First-principles data

Q: What does DFT-PBEsol give for a neutral Y-on-Ba antisite (site 1 of 2) in trigonal Ba3Y2MoO9 (P-3m1, #164) (30-atom cell)?
A: The theoretical widest band gap in the vicinity of the Fermi level is 2.021 eV and the theoretical gap between the highest occupied and lowest unoccupied levels is 0.000 eV.

Task: estimate the DFT-r2SCAN result for the (010) surface of GaAl2Sb3 (Cc) (6.5 Å film).
Answer: theoretical smallest direct gap 0.466 eV